| formula | symmetry | case | functional | remark | result |
|---|---|---|---|---|---|
| Sn2SrTe3 | C2/m, no. 12 | substitutional Sb impurity at the Te site (Sb_Te) (site 1 of 2), 1/15 substitution | r²SCAN-L | doubtful: it includes the strain energy of another functional's geometry | substitution energy 1.28 eV |
| NaCuZnSnS4 | I-4 | - | HSE06 | - | hole mass (harmonic mean over directions) 0.684 m_e; energy of mixing from Na2ZnSnS4 and Cu2ZnSnS4 in the I-42m structure 25.95 meV/atom |